DFT results

[LC-ωPBE-D3(BJ)/SMD//B3LYP-D4] the aqueous cleavage of the Si-Ge bond of Si(GeH3)3-GeH3 (a cluster model of SiGe) by HF, 3 further explicit waters, etchant at 1 mol/L, associative path (remark: this method missed its lab check; no saddle was found, so a constrained structure stands in for it): Gibbs energy of the second transition state relative to the separated reactants (Si-Ge breaks, 25 °C) = 144.1 kJ/mol
[PBE0-D3(BJ)/SMD//B3LYP-D4] NH₃-aided reaction of Si(OH)₃-NH₂ (SiN cluster model) with liquid water to break the Si-N bond, 3 additional explicit water molecules, 1 M etchant, associative mechanism (remark: this method missed its lab check; in ωB97M-V/SMD it lies below a neighboring minimum, so is no barrier from that side): Gibbs energy of the second transition state relative to the separated reactants (H transfer, 25 °C) = 7.4 kJ/mol
[LC-ωPBE-D3(BJ)/SMD//B3LYP-D4] the aqueous cleavage of the Si-Si bond of SiH(SiH3)2-SiH3 (a cluster model of silicon) by NH2O⁻, 3 further explicit waters, etchant at 1 mol/L, associative path (remark: this method missed its lab check; no saddle was found, so a constrained structure stands in for it): Gibbs energy of the second transition state relative to the separated reactants (Si-Si breaks, 25 °C) = 75.2 kJ/mol
[r²SCAN-D4/SMD//B3LYP-D4] the aqueous cleavage of the Si-O bond of Si(OSiH3)F2-OSiH3 (a cluster model of SiO2) by HF, 2 further explicit waters, etchant at 1 mol/L, associative path (remark: this method missed its lab check; in ωB97M-V/SMD it lies below a neighboring minimum, so is no barrier from that side): Gibbs energy of the second transition state relative to the separated reactants (H transfer, 25 °C) = 24.4 kJ/mol, Gibbs energy of the third transition state relative to the separated reactants (Si-O breaks, 25 °C) = 36.5 kJ/mol
[r²SCAN-D4/SMD//B3LYP-D4] reaction of GeCl₃–OGeH₃ (model compound for GeO₂) with HF and the H₃O⁺ ion that cleaves the Ge–O linkage in water, associative route in 1 M pre-associated etchant with 3 extra explicit solvent waters (remark: this method missed its lab check; in ωB97M-V/SMD it lies below a neighboring minimum, so is no barrier from that side): Gibbs energy of the second transition state relative to the separated reactants (H transfer, 25 °C) = 33.9 kJ/mol
[ωB97M-V/SMD//B3LYP-D4] aqueous cleavage of the Ge-O bond of Ge(OH)3-OH by H2O2 (keeping its O-O bond), 3 additional explicit water molecules, 1 M etchant, associative mechanism (remark: this method missed its lab check; in ωB97M-V/SMD it lies below a neighboring minimum, so is no barrier from that side): Gibbs energy of the second transition state relative to the separated reactants (H transfer, 25 °C) = 48.8 kJ/mol
[r²SCAN-D4/SMD//B3LYP-D4] Si-N bond breaking by aqueous N(CH₃)₄⁺/OH⁻ etchant in the Si nitride model cluster Si(NH₂)₃-NH₂, associative route in 1 M pre-associated etchant with 3 extra explicit solvent waters (remark: this method missed its lab check; in ωB97M-V/SMD it lies below a neighboring minimum, so is no barrier from that side): Gibbs energy of the second transition state relative to the separated reactants (H transfer, 25 °C) = 27.8 kJ/mol
[ωB97M-V/SMD//B3LYP-D4] the aqueous cleavage of the Ge-Ge bond of GeF3-GeH3 (a cluster model of germanium) by water, 3 further explicit waters, in pure water, associative path (remark: this method missed its lab check; in ωB97M-V/SMD it lies below a neighboring minimum, so is no barrier from that side): Gibbs energy of the second transition state relative to the separated reactants (Ge-O forms, 25 °C) = 25.8 kJ/mol